compound & symmetry & system & theory & remark & result \\
\hline
HfSn2S2Se4 & Cm, #8 & uniaxial strain ∥ [010]: +2.4% & r2SCAN+D3(BJ) & - & E_strained − E_unstrained 4.801 meV atom⁻¹; uniaxial stress (tension positive) 2.527 GPa \\
SnW3Se5Te3 & P3m1, #156 & - & r2SCAN+rVV10 & - & theoretical electronic band gap 0.00 eV \\
Ti4Mn3Rh & P4/mmm, #123 & uniaxial ε_[110] = -4.5%, ε_⊥ = 0 & r2SCAN-L & doubtful: the average over energy may be far from the value at the Fermi level itself, and can even change the other way & N(E) within ~0.2 eV of E_F 0.805 states/eV per atom \\
TiRu5Al4 & P4/mmm, #123 & - & AM05 & doubtful: it includes the strain energy of another functional's geometry & enthalpy of formation -0.65 eV/atom \\
Zr2PdSi2 & C2/m, #12 & - & r2SCAN & - & N(E) within ~0.2 eV of E_F 0.411 states/eV per atom \\
Ag12CuAu & Cmmm, #65 & uniaxial strain ∥ [100]: -1% & PBEsol & - & N(E) within ~0.4 eV of E_F 0.265 states/eV per atom \\
VMnAl2 & P4/mmm & - & LDA & - & magnetic moment per atom 0.48 μB per atom \\
LaLuMn2Al6 & Fm-3m, #225 & - & HSE06 & doubtful: it includes the strain energy of another functional's geometry & enthalpy of formation 0.02 eV/atom \\
Ru2Co2Ag & I4mm, #107 & lattice parameters set to Ru2Co2Cu values & r2SCAN & doubtful & modulus of rigidity (Hill average) 114.9 GPa; E_VRH 305.2 GPa; C11 455.0 GPa; C12 166.2 GPa; C13 265.3 GPa; C33 360.0 GPa \\
In7GaP2As6 & Pmm2, #25 & -1% (001) biaxial strain & PET-OMat-S (machine-learned potential) & - & volume 27.8 Å3/atom \\
Li4Sr4Bi3Sb & I4mm, #107 & uniaxial ε_[100] = +1.5%, ε_⊥ = 0 & r2SCAN & - & hole conductivity effective mass (directional harmonic mean) 0.234 m_e; E_strained − E_unstrained 1.385 meV atom⁻¹; uniaxial stress (tension positive) 0.992 GPa \\
IrSeBr & Pmmn, #59 & - & r2SCAN+D3(BJ) & - & theoretical electronic band gap 0.00 eV \\